Simulation summary

the reaction Al(N(CH3)2)2(acac)* → Al(N(CH3)2)(acac)* + N(CH3)2* on Al/Ir-terminated IrAl(110), acac: acetylacetonate by RPBE//rev-vdW-DF2 (remark: this method puts whole depositions too far uphill) => reaction energy (each species adsorbed separately) -1.12 eV
HfO2 (polar orthorhombic, No. 29) doped with Y and Nb on 3.12% and 3.12% of the cation sites respectively, cell and ions relaxed to zero stress, single Hf30YNbO64 SQS cell by LDA => mean static permittivity (at fixed strain) 21.6, static permittivity along the long axis a (at fixed strain) 19.5, static permittivity along b (at fixed strain) 23.9, static permittivity along the polar axis c (at fixed strain) 21.4
B82-Zr2Al by r²SCAN + Boltzmann transport with electron-phonon scattering (remark: this method missed its lab check on Hall coefficients for a constant mean free path) => ordinary weak-field Hall coefficient at 295 K (negative if electron-like) (field along a) 0.617 ×10⁻¹⁰ m³/C, ordinary weak-field Hall coefficient at 295 K (negative if electron-like) (field along c) 5.29 ×10⁻¹⁰ m³/C, ordinary weak-field Hall coefficient at 295 K (negative if electron-like) (averaged over directions) 2.17 ×10⁻¹⁰ m³/C, phonon-limited Hall mobility at 295 K (from the means over directions) 3.8 cm²/(V s)
MoSe2/WSe2/MoSe2 sandwich structure in the AbA/BcB/CaC configuration (bottom/middle/top), sites labeled bottom to top, uppercase for anions and lowercase for cations, strained to the same lattice parameter by rev-vdW-DF2 with spin-orbit coupling (remark: not checked against measurements) => share of the conduction band minimum on layer 2 from the bottom 34 %, share of the conduction band minimum on layer 3 from the bottom 17 %
amorphous InZnO_x (In/Zn = 1/3), In atom (bonded to 4 O; to 6 O without the defect; 2.65 Å from the defect) at an O vacancy (charge +2; the missing O was bonded to 2 In and 2 Zn; nearest metals In at 2.1 Å, Zn at 2.6 Å, Zn at 2.6 Å, In at 2.7 Å and Zn at 3.2 Å) by r²SCAN (remark: not checked against measurements; a learned potential made the glass; includes a lasting rearrangement of the glass; without the cell's charged background, about 0.2 eV higher per unit of positive charge; with the core hole its sign may differ) => initial-state In 1s binding-energy shift (relative to its element's mean in the defect-free film) 0.34 eV, initial-state In 1s binding-energy shift (relative to the same atom without the defect) 0.48 eV
gaseous Ga(OMe)2, name: dimethoxogallium by PBE0-D3(BJ)//ωB97X-D3(BJ) (remark: not checked against measurements) => vertical ionization energy 8.29 eV, adiabatic ionization energy 7.43 eV, vertical electron affinity 1.51 eV, adiabatic electron affinity 2.11 eV, anion vertical detachment energy 2.54 eV
gas-phase dissociation SiCl3(StBu)⁻ (in loosely held pieces) → SiCl3⁻ + StBu by ωB97M-V//ωB97X-D3(BJ) (remark: not checked against measurements) => dissociation energy at 0 K 1.87 eV
tetragonal (P42/nmc) ZrO2 with Y on 12.5% of the cation sites and compensating vacancies on 3.12% of the O sites, with the dopants clustered on neighbouring sites, supercell of Zr28Y4O62, σij = 0 for all components by GGA-PBEsol (remark: the same calculation in r2SCAN+rVV10 missed its lab check; the polar phase is strongly distorted) => energy relative to the polar Pca21 phase -29.1 meV per formula unit
Si(100)-(2×1) with one OH and one H coadsorbed on each dimer in a non-alternating arrangement along the row, surface O atom (bonded to 2 H and Si; donating an H bond to O; level with the adsorbate-free surface's top heavy atom) beside reacted HBr (split into Br (with no bond to the surface) and H (on O)), surface coverage 0.85 nm⁻² by r²SCAN+rVV10 (remark: other products may be lower) => shortest bond length O-H 0.98 Å, longest bond length O-H 1.13 Å, bond length O-Si 1.77 Å, hydrogen-bond length from H to its acceptor (donated to O) 2.06 Å
a-InGaZnO4 (low density, 5.53 g/cc), In atom (bonded to 5 O; 3.78 Å from the defect) at an O vacancy (charge +2; the missing O was bonded to 2 Ga and 1 Zn; nearest metals Ga at 1.8 Å, Zn at 2.0 Å, Ga at 2.1 Å, Ga at 3.3 Å and Ga at 3.7 Å) by r²SCAN (remark: such values missed their lab check, which had only other elements; a learned potential made the glass) => quadrupole coupling C_Q of ¹¹⁵In 333 MHz, field-gradient asymmetry η 0.24
[Cu(C2H4NO2)2(H2O)](aq), square pyramidal, doublet, ligand bound by 2 amine N and 2 carboxyl O; ligand, in any protonation state: glycinate by ωB97M-V/SMD//B3LYP-D4 with 12 explicit outer waters => total intrinsic atomic orbital charge on the outer waters -0.17 e
CF2O* → CF2* + O* on W(110) by rev-vdW-DF2 (remark: this method missed its lab check) => activation barrier from the adsorbed reactant 0.03 eV, energy of the transition state relative to the gas-phase reactant -1.28 eV
amorphous In-Ga-Zn-O (In:Ga:Zn = 2:1:1), O atom (bonded to 1 In and 2 Ga; 3.21 Å from the defect) at interstitial H (charge +1; as a hydroxyl; nearest metals Ga at 2.5 Å, Zn at 2.6 Å, In at 2.7 Å, Zn at 2.8 Å and In at 3.0 Å) by r²SCAN (remark: not checked against measurements; a learned potential made the glass; includes a lasting rearrangement of the glass; without the cell's charged background, about 0.2 eV higher per unit of positive charge; with the core hole its sign may differ) => initial-state O 1s binding-energy shift (relative to its element's mean in the defect-free film) 0.48 eV, initial-state O 1s binding-energy shift (relative to the same atom without the defect) 0.31 eV
GaN, layered hexagonal, buckling suppressed by constraint, Y dopant on 50% of cation sites, cell and ions relaxed to zero stress, single Ga24Y24N48 SQS cell by LDA (remark: the same calculation in HSE06 missed its lab check) => calculated band gap (counting any defect levels) 1.3 eV
metathesis reaction RhCl(PF3)2 + Si2H6 → RhH(PF3)2 + SiH3SiH2Cl in the gas phase by PBE0-D3(BJ)//ωB97X-D3(BJ) (remark: not checked against measurements) => reaction enthalpy at 298 K 10.4 kJ/mol
free pair of neutral potassium and arsenic atoms, head-on approach along the lowest potential curve found, at the stated c.m. energy by scalar-relativistic CCSD(T) (remark: not checked against measurements) => distance of closest approach (at 1000 eV) 0.527 Å
Mg-substituted polar orthorhombic ZrO2 with Mg on 3.12% of cation sites and 1.56% of the O sites vacant to compensate it, (001) thin film under 0% biaxial strain, one quasirandom Zr31MgO63 supercell by r²SCAN+rVV10 => volume per cation site 33.89 Å³, mean polar displacement of the anions from their fluorite sites 0.274 Å, mean in-plane stress (positive if tensile) 0.0 GPa
amorphous SiO2 with 4.1 OH per nm², C atom (in C6H16NSi; bonded to H, N and 2 C; one of 2 alike) of reacted SiH3(NiPr2) (split into C6H16NSi (on O) and H (on Si)), coverage 0.69 per nm² by HSE06 ΔSCF on r²SCAN+rVV10 geometries (remark: its lab check passed, but had no case like this; one small patch, and a learned potential made the glass; the surface is metastable, as it has a lower form; other products may be lower) => core-level C 1s binding energy (from the vacuum level of the adsorbate-free surface, calibrated to one measured line) 291.60 eV
CH3N(CH2)CH2CN(CH3)CH3* → CH3N(CH)CH2CN(CH3)CH3* + H* on Co(0001) by optB88-vdW//rev-vdW-DF2 (remark: not checked against measurements) => reaction energy (each species adsorbed separately) -0.09 eV
a-Si3N4 slab terminated by NH2 (4.3 nm⁻²) and NH (4.3 nm⁻²), reaction [C2F3O2]* + Mo(CO)6 → [C2F3O2]Mo(CO)5* + CO at a full inhibitor layer of CF3COOH (bound by CF3COOH + NH2* → C2O2F3* + NH3; 3.4 per nm²), less one molecule per cell,, 1.16 nm² supercell, gas pressure 10 Pa by transition-state theory on HSE06-D3(BJ)//r²SCAN+rVV10 (remark: not checked against measurements; its edge-sharing tetrahedra may be unusually reactive; one patch of a glass that a learned potential made; the slab has a lower form; with estimated vibrations) => log10 of the net rate per site in s⁻¹, ignoring competing reactions (150 °C) -10.9, log10 of the net rate per site in s⁻¹, ignoring competing reactions (250 °C) -8.8, log10 of the net rate per site in s⁻¹, ignoring competing reactions (350 °C) -7.3
Ta2C (space group P-3m1), Si migration by the interstitial mechanism by PBEsol on r²SCAN geometries (remark: not checked against measurements) => migration barrier (along [001]) 3.61 eV, upper bound on the migration barrier (in all three dimensions) 3.73 eV, solution energy at the highest saddle (against bulk Si) 7.03 eV, energy of the true interstitial above the lowest form, where it takes a host atom's site 0.12 eV, migration barrier as a true interstitial, never resting on a host atom's site 3.49 eV
pristine NiAl (110) facet, F atom (bonded to Al of the surface) of reacted NF3 (split into N (on Al and Ni) and 3 × F (on Al)), surface coverage 1.08 nm⁻² by r²SCAN+rVV10 (remark: other products may be lower) => bond length F-Al (to the surface) 1.67 Å, height above the adsorbate-free surface's top heavy atom 2.0 Å
gaseous SnCl3(NiPr2)⁻, doublet, anion of: trichloro(diisopropylamido)tin by ωB97X-D3(BJ) => shortest Sn-Cl distance (center to ligand) 2.402 Å, longest Sn-Cl distance (center to ligand) 2.531 Å, Sn-N distance 2.035 Å, smallest Cl-Sn-Cl angle 96 degrees, largest Cl-Sn-Cl angle 151 degrees, smallest Cl-Sn-N angle 99 degrees
the reaction NH* + O* → OH* + N* on Ni/Si-terminated NiSi(010) (axes b < a < c) by RPBE//rev-vdW-DF2 (remark: not checked against measurements) => reaction energy (each species adsorbed separately) 0.63 eV